Simulation summary

[r2SCAN+rVV10] freestanding (010)-oriented Hf0.5Zr0.5O2 thin film 6 cation layers thick, cut from the ferroelectric orthorhombic Pca2_1 phase, polar axis c, Hf and Zr in alternate planes, 2×1 cell, bare, doped with 2 La for Hf and 1 O vacancy per 53 Å² cell, dopants in the second cation layer (remark: not checked against measurements; includes a move of the O vacancy to the surface): La dissolution energy from hexagonal-phase La2O3, with monoclinic HfO2 as by-product = 0.040 eV per La, dopant-induced shift in the vacuum-level step ΔE_vac (dopant side minus far side) = -0.72 eV